Calculated properties

thermal ALD of PtSi on Si-terminated PtSi(011) (axes b < a < c) from Pt(MeCp)(CH3)3, then SiH3N(CH3)2, doses: 10 Pa for 2 s then 100 Pa for 10 s, with 5 s purges
functional: a mean-field microkinetic model on r²SCAN+rVV10//rev-vdW-DF2 (worse than guessing on published processes)
remark: this model missed its lab check; growth from the precursor alone may be false; the model has no sink for the precursor's carbon, so any that stays limits growth; saturation is unsure, as dense layers rebuild the surface; no growth of PtSi; that may be false, as this functional puts deposition too far uphill
net Pt growth per cycle (100 °C): 0.00 atoms/nm²
net Si growth per cycle (100 °C): 0.00 atoms/nm²
net Pt growth per cycle (200 °C): 0.00 atoms/nm²
net Si growth per cycle (200 °C): 0.00 atoms/nm²

Pt growth on Pt(111) by thermal ALD, half-cycle A: PtF6, half-cycle B: CH3CH2OH, doses: 10 Pa for 2 s then 100 Pa for 10 s, with 5 s purges
functional: a mean-field microkinetic model on r²SCAN+rVV10//rev-vdW-DF2 (worse than guessing on published processes)
remark: this model missed its lab check; no growth of Pt, with solid PtF4 favoured; that may be false, as this functional puts deposition too far uphill
net Pt growth per cycle (100 °C): 0.00 atoms/nm²